DFT results

According to G0W0 with spin-orbit coupling, Ba2PbTiO6 [Cm] has a calculated E_gap of 2.50 eV.

At the DFT-r2SCAN level, Lu15AgBi16O48 [P1] shows an average volume per atom of 15.4 Å³/atom.

According to DFT-HSE06, LiCuZnTe2 [P-4m2] has a calculated smallest direct gap of 1.68 eV, a calculated band gap including spin-orbit coupling of 1.44 eV, a theoretical density of 5.46 g/cm3 and an E_hull (compound itself excluded from the hull) of 78 meV atom⁻¹.

At the DFT-r2SCAN level, KMg3SbTe2 [P63/mmc] shows a formation energy per atom of -0.93 eV atom⁻¹.

At the DFT-r2SCAN level, V4Mo3Tc [Pmmm] shows a theoretical density of 8.44 g/cm3, an E_hull (compound itself excluded from the hull) of 196 meV atom⁻¹, a crystal binding energy relative to isolated atoms of 5.27 eV atom⁻¹ and a density of states at the Fermi level of 0.92 per eV per atom.

According to r2SCAN+rVV10, a (11-1) slab of Cs2AuH2 [P21/m] (remark: perhaps lowered by a distortion) has a surface energy of 0.22 J m-2.

According to DFT-r2SCAN, Hf3Nb2Si3 [P63/mcm] has a theoretical density of 9.59 g/cm3, an E_hull (compound itself excluded from the hull) of 12 meV atom⁻¹, a crystal binding energy relative to isolated atoms of 6.56 eV atom⁻¹ and a density of states at the Fermi level of 0.54 per eV per atom.

At the DFT-r2SCAN level, Cs2ZnTe2 [Ibam] shows a bulk modulus of 16 GPa.